- CsTlO2 [#160]: r²SCAN+rVV10 (remark: doubtful: it includes the strain energy of another functional's geometry) formation energy -1.1 eV/atom
- Sc2RuIr [#225]: DFT (LDA) formation energy -0.8 eV/atom
- Ti4Pt4Ge3Si [#25]: DFT (r2SCAN) formation energy -1.0 eV/atom
- SrAgIn [#12]: AM05 (remark: doubtful: it includes the strain energy of another functional's geometry) formation energy -0.3 eV/atom